First-principles data

r2SCAN on HSE06 geometries predicts that a vacancy on the Mg sublattice next to H at an interstitial site in magnesium oxide (MgO) (charge 0, spin 1/2, about C4v symmetry, nucleus: Mg with 6 O at 2.04 to 2.15 Å, 2.14 Å from the atom with the most spin, mean of 4 alike) (remark: HSE06, which gave the structure, may spread the hole too far) has a ²⁵Mg quadrupolar coupling constant C_Q of 2.14 MHz and a Voronoi atomic spin population ρ of -0.005 electrons.
PBEsol on HSE06 geometries gives a F-for-O substitution next to a Mg-for-In substitution in bixbyite indium(III) oxide (space group Ia-3) (charge +1, spin 1/2, on the In site with 6 O at a mean 2.18 Å, about C1 symmetry, nucleus: Mg with 5 O at 2.07 to 2.22 Å and 1 F at 2.14 Å, part of the defect, 2.22 Å from the atom with the most spin) a ²⁵Mg quadrupolar coupling constant C_Q of 6.28 MHz and a Voronoi atomic spin population ρ of -0.003 electrons.
DD-PBE0 on HSE06 geometries gives a Mg-for-Si substitution next to F at an interstitial site in alpha-quartz silica (space group P3221) (charge -2, spin 1/2, about C1 symmetry, nucleus: Mg with 4 O at 1.89 to 2.19 Å and 1 F at 2.09 Å, part of the defect, 2.19 Å from the atom with the most spin) a ²⁵Mg quadrupolar coupling constant C_Q of 12.9 MHz and a Voronoi atomic spin population ρ of 0.002 electrons.
DD-PBE0 on HSE06 geometries predicts that Mg on Sn's site in rutile SnO2 (space group P42/mnm) (charge 0, spin 1, about C2v symmetry, nucleus: Mg with 6 O at 2.01 to 2.22 Å, part of the defect, 2.22 Å from the atom with the most spin) has a ²⁵Mg quadrupolar coupling constant C_Q of 7.40 MHz and a Voronoi atomic spin population ρ of -0.008 electrons.
PBEsol on HSE06 geometries gives Mg on Zn's site next to interstitial O in InGaZnO4 (space group P2/m) (Ga and Zn ordered in rows, charge +1, spin 1/2, about Cs symmetry, nucleus: Mg with 6 O at 1.97 to 2.13 Å, part of the defect, 2.12 Å from the atom with the most spin) a ²⁵Mg quadrupolar coupling constant C_Q of 4.01 MHz and a Voronoi atomic spin population ρ of -0.003 electrons.
hybrid DFT (HSE06) predicts that Mg on Ga's site in β-Ga2O3 (space group C2/m) (charge 0, spin 1/2, on the Ga site with 6 O at a mean 2.00 Å, about C1 symmetry, nucleus: Mg with 6 O at 1.98 to 2.15 Å, part of the defect, 2.15 Å from the atom with the most spin) has a ²⁵Mg quadrupolar coupling constant C_Q of 7.13 MHz, an asymmetry parameter η of 0.67, a Voronoi atomic spin population ρ of -0.004 electrons, a N_s↑ − N_s↓ in the atom's PAW sphere of -0.001 electrons and a PAW-sphere p spin population of the atom of -0.001 electrons.
DD-PBE0 on HSE06 geometries predicts that a Mg-for-Al substitution next to a vacancy on the Al sublattice in corundum (aluminum oxide) (charge -1, spin 1/2, about C1 symmetry, nucleus: Mg with 5 O at 1.90 to 2.07 Å, part of the defect, 3.74 Å from the atom with the most spin) (remark: the ground state is unsure) has a ²⁵Mg quadrupolar coupling constant C_Q of 10.2 MHz and a Voronoi atomic spin population ρ of 0.000 electrons.